Computed values

HSE06 run on monoclinic Ga2O3, interstitial C (C_i), net spin 0 μB at charge +2 and 1 μB at charge +1 (remark: one charge is never the lowest (negative U); such energies were too low in their lab check) finished: vertical photoionization energy (electron release from charge +1) = 1.93 eV
r²SCAN run on InGaZnO4 [P2/m], Pt at the Ga position (Pt_Ga), with its cations ordered, net spin 1 μB at charge 0 and 0 μB at charge -1 (remark: such energies were too low in their lab check) finished: vertical photoionization energy (electron release from charge -1) = 1.24 eV, vertical emission energy if radiative (hole capture at charge -1) = 0.55 eV
HSE06 run on monoclinic HfO2, Mn at the Hf position (Mn_Hf), net spin 4 μB at charge +1 and 3 μB at charge 0 (remark: the spin is unsure; the host also self-traps holes; such energies were too low in their lab check) finished: vertical photoionization energy (hole release from charge +1) = 1.73 eV
HSE06 run on α-GaN, As at the Ga position (As_Ga), net spin 0 μB at charge +2 and 1 μB at charge +1 (remark: one charge is never the lowest (negative U); such energies were too low in their lab check) finished: vertical photoionization energy (electron release from charge +1) = 1.65 eV, vertical emission energy if radiative (hole capture at charge +1) = 1.56 eV